crystal & case & theory & result \\
\hline
intermediate in the aqueous cleavage of the Si-O bond of Si(OH)3-OAl(OH)2(H2O) (a cluster model of a silicate of Al) by OH⁻ & 3 further explicit waters, etchant at 1 mol/L, associative path; at this point: adduct & ωB97M-V/SMD//B3LYP-D4 & Si-O WBO (bond to leaving group) 0.38; IAO atomic charge at the Si centre 1.88 e; IAO charge q(O) of the leaving atom -0.88 e \\
first transition state in the aqueous cleavage of the Si-O bond of SiF3-OSi(OH)3 (a cluster model of SiO2) by NH2OH (by its O) & 3 further explicit waters, etchant at 1 mol/L, associative path; at this point: Si-O forms and H transfer & ωB97M-V/SMD//B3LYP-D4 & Si-O WBO (bond to leaving group) 0.76; IAO atomic charge at the Si centre 2.07 e; IAO charge q(O) of the leaving atom -1.02 e; Wiberg index of the developing Si···O bond 0.24 \\